The recoil ejection of S from the surface of initially bare Mo(110), then modified (added S: 14.3 per nm²) (kick along the outward normal to the S atom, which has 1 S-Mo bond to the surface and is outermost, 0.84 nm² cell at 0 K, one trajectory after a recoil of 6.231 eV) was studied in r2SCAN molecular dynamics, where its greatest force pulling the S back equals 3.68 eV/Å, its rise of the S at the greatest force equals 0.70 Å, its angle of its flight from the normal (as the S comes clear) equals 56 degrees, its kinetic energy of its lateral motion (as the S comes clear) equals 0.54 eV, its kinetic energy of the slab (as the S comes clear) equals 0.22 eV and its largest displacement in the slab (as the S comes clear) equals 0.50 Å.